amorphous In-Ga-Zn oxide (In:Ga:Zn = 2:1:1), O atom (of a hydroxyl; neighbours Ga at 2.06 Å (which has 5 O), In at 2.12 Å (5 O), Zn at 2.21 Å (4 O); H at 0.980 Å; 0.98 Å from the defect) at interstitial H (charge -1; as a hydroxyl; nearest metals In at 2.5 Å, Zn at 2.6 Å, Ga at 2.6 Å, In at 2.6 Å and In at 3.0 Å)
functional: LAK ΔSCF on r2SCAN geometries
remark: a learned potential made the glass; it may ionize in a larger cell; metals trap two of the electrons, and in HSE06 such forms are almost never as stable as charge +1; includes a lasting rearrangement of the glass; without the cell's charged background, about 0.2 eV higher per unit of positive charge
O 1s core-level binding energy shift relative to the O average in the defect-free film: 1.37 eV

H-covered Si(001)-2×1, with one Ge atom in the nearest like top site that isn't bonded to the site, reaction H* + H* → H2(g) (recombinative desorption) at the two atoms of one dimer (Si-H and Si-H), 2.36 nm² cell
functional: r2SCAN+rVV10
change in activation barrier due to zero-point energy: -0.10 eV
zero-point vibrational energy (ZPVE) correction to the reaction energy for forming the separated products: -0.16 eV

pristine Mo(110), reaction MoO2Cl2 → MoO2Cl* + Cl* at a full inhibitor layer of acetylacetone (enol) (bound by Hacac → C5H7O2* + ½ H2; 3.3 per nm²), 1.54 nm² cell, gas at 10 Pa
functional: transition-state theory on r2SCAN+rVV10
remark: not checked against measurements; an unconfirmed saddle; the adsorbed precursor is ionized, so this holds only at about one per cell; with estimated vibrations
log₁₀ of the Arrhenius prefactor for the surface reaction starting from the adsorbed state, in s⁻¹, at 400 °C: 11.5
common logarithm of the forward reaction rate coefficient (per second, from the adsorbed state) at 400 °C: 2.1

gaseous Mn(MeCp)(CO)2, name: dicarbonyl(methylcyclopentadienyl)manganese
functional: ωB97M-V//ωB97X-D3(BJ)
remark: a ground state's spin is unsure; spin-contaminated
ΔE for anion relaxation from the neutral equilibrium structure: -0.27 eV